Computed values

Crystal  Symmetry  System  Functional  Remark  Result
MnPt4Ni5  P4/m  -  hybrid DFT (HSE06)  -  net magnetization 1.03 μB per atom
Nb2VSe4  C2/m  (010) surface, 8.6 Å film  DFT (PBEsol)  not the ground state  DOS near E_F (about ±0.2 eV) 0.593 states/eV per atom; spin polarization near the Fermi level 42.94 %; maximum spin magnetic moment on a single atom 1.899 μB
SrMgPtGa2  Imm2  -  DFT (LDA)  -  DOS near E_F (about ±0.2 eV) 0.544 states/eV per atom
Cd6Se5Te  Pm  -  HSE03  -  theoretical largest gap near E_F 1.013 eV; theoretical gap between the highest occupied and lowest unoccupied levels 1.013 eV
V2PdAgS4  P-3m1  (11-20) surface, 7.8 Å film  r2SCAN+rVV10  doubtful: it includes the strain energy of another functional's geometry  E_surf 1.23 J m⁻²
Mg4YCu2(10-11) surface  R-3m  4.1 Å thick film  DFT (r2SCAN)  -  DOS near E_F (about ±0.2 eV) 0.635 states/eV per atom
LaTa2Ir2  I4/mmm  -  DFT (r2SCAN)  -  lattice parameter a 4.461 Å; lattice parameter c 10.68 Å
Rb2CdSnCl6  R-3  -  r2SCAN+rVV10  -  theoretical energy band gap 2.44 eV